Calculated properties

Task: estimate the PBE0-D3(BJ)//ωB97X-D3(BJ) result for the gas-phase dissociative electron attachment e⁻ + RuCpEt → RuEt⁻ + Cp (remark: not checked against measurements).
Answer: thermochemical threshold at 0 K 3.46 eV

Task: estimate the rev-vdW-DF2 result for on Ir(111), the step SiH3OC(CH3)(CHC(CH3)(O))(a) → acac(a) + SiH3(a) (acac: acetylacetonate) (remark: this method missed its lab check; a lower, chelated state may have been missed; the path may rise further; the barrier may be far too high, as the path may not begin at the reactant's lowest pose; it probably has a faster way to split; only an estimate, as no saddle converged; further bonds break past the saddle).
Answer: barrier height from the adsorbed reactant to the transition state 0.64 eV

Task: estimate the LDA result for polar orthorhombic (Pca21) ZrO2 with Ga on 3.12% of the cation sites and Ta on 3.12% of the cation sites (stress-free, one quasi-random Zr30GaTaO64 cell) (remark: not checked against measurements).
Answer: average high-frequency dielectric constant ε_∞ 5.51

Task: estimate the PBEsol + Kubo-Greenwood result for randomly distributed Al vacancies in CuAl (C2/m, No. 12) (c = 12.0/100 per lattice site, or 24% relative to Al sites only, static ions, directional average) (remark: not checked against measurements; the lattice partly rebuilt itself on relaxing; a cell changed shape, which a film might not allow; not fully relaxed).
Answer: residual electrical resistivity 47.8 micro-ohm cm and residual resistivity per unit defect concentration 4.0 μΩ cm per % of sites

Q: What does r²SCAN+rVV10 give for a substrate-free HfO2 film 8 cation layers thick, cut parallel to the (011) plane of the monoclinic P21/c crystal (surface loading of 3 NH3 for every 37 Å² of each face) (remark: not checked against measurements; sensitive to the arrangement of H; the k-mesh can miss a band edge)?
A: The χ (from bulk CBM, face with higher E_vac) is -0.13 eV and the electron affinity measured from the bulk E_C to the lower of the two surface vacuum levels is -0.24 eV.

Task: estimate the optB88-vdW//r²SCAN+rVV10 result for MoCl5 adsorbed on a full inhibitor layer of butanethiol (bound by BuSH → C4H9S* + H*; 0.7 per nm²) on dried amorphous SiO2 with 1.4 × 10¹⁴ free OH/cm² and strained, exposed surface Si (cell footprint 1.45 nm²) (remark: not checked against measurements; one patch of a glass that a learned potential made; the slab has a lower form).
Answer: molecular E_ads, negative for exothermic adsorption -0.98 eV

Q: What does r²SCAN+rVV10 give for thiophene adsorbed on bare NiSi(010), in the setting Pnma, whose b is the shortest axis (not dissociated, surface concentration 0.89E14 cm-2) (remark: the thin slab distorts; the surface is metastable, as it has a lower form)?
A: The Q_Bader(adsorbate), net is -1.41 e and the work function shift upon adsorption is -0.79 eV.

Task: estimate the RPBE-D3//r²SCAN+rVV10 result for AlMeCl2 adsorbed on Si(100)-(2×1), with one Cl on each dimer atom (not dissociated, surface concentration 0.85E14 cm-2) (remark: not checked against measurements; counts from the monomer, though the vapour can be largely dimers; at best metastable, as a reacted form is lower in r2SCAN+rVV10).
Answer: adsorbate binding energy E_b (more negative = stronger binding) -0.31 eV